Calculated properties

r²SCAN run on palladium dioxide in No. 227, temperature: 300, carriers: electrons, doping: 19 finished: AMSET-calculated n-type mobility at 300 K along the axis with the second-highest mobility = 112 cm²/(V s), ratio of POP to total scattering rate for electrons in the pristine crystal at T = 300 K = 75 %, 1/τ_POP (electrons, pure crystal, 300 K) = 10.2 per ps, electron mobility at n = 10¹⁹ cm⁻³ and 300 K (AMSET) = 38 cm²/(V s), electrical conductivity at an electron concentration of 10¹⁹ cm⁻³ and 300 K (AMSET) = 61 S/cm, AMSET power factor at 300 K and optimal electron doping along the most favourable axis = 52.5 μW/(cm K²)
r²SCAN run on cubic hafnium(IV) nitride in No. 220, temperature: 300, carriers: electrons, doping: 19 finished: AMSET-calculated n-type mobility at 300 K along the axis with the second-highest mobility = 304 cm²/(V s), ratio of POP to total scattering rate for electrons in the pristine crystal at T = 300 K = 95 %, 1/τ_POP (electrons, pure crystal, 300 K) = 13.3 per ps, electron mobility at n = 10¹⁹ cm⁻³ and 300 K (AMSET) = 275 cm²/(V s), electrical conductivity at an electron concentration of 10¹⁹ cm⁻³ and 300 K (AMSET) = 440 S/cm, AMSET power factor at 300 K and optimal electron doping along the most favourable axis = 17.0 μW/(cm K²)